With DFT-LDA, we obtain for wolframite-type MgMoO₄ (remark: doubtful: it includes the strain energy of another functional's geometry) a formation energy of -2.6 eV/atom. As measured, MgMoO4 (C2/m) has a formation enthalpy of -1400.8 kJ/mol (298 K).